With r2SCAN, we obtain for silver replacing silicon (AgSi) in beta-Si₃N₄ (P6₃/m) (q = -3) (remark: such values missed their lab check) an initial-state N 1s core-level binding energy shift relative to the pristine crystal, averaged over 2 atoms at 2.1 Å from the defect center (lower value of 2 inequivalent site types at that distance) of -3.27 eV, a N 1s BE(defective) − BE(pristine), initial state only, single atom, higher-valued of 2 kinds of site at 2.1 Å from the defect centre of -3.21 eV, a N 1s binding energy shift relative to defect-free bulk in the initial-state approximation (single atom 2.2 Å from the defect centre) of -3.37 eV, a N 1s binding energy shift relative to defect-free bulk in the initial-state approximation (single atom 3.1 Å from the defect centre) of -1.36 eV, a N 1s binding energy shift relative to defect-free bulk in the initial-state approximation (single atom 3.2 Å from the defect centre) of -1.48 eV and a N 1s binding energy shift relative to defect-free bulk in the initial-state approximation (single atom 3.4 Å from the defect centre) of -1.37 eV.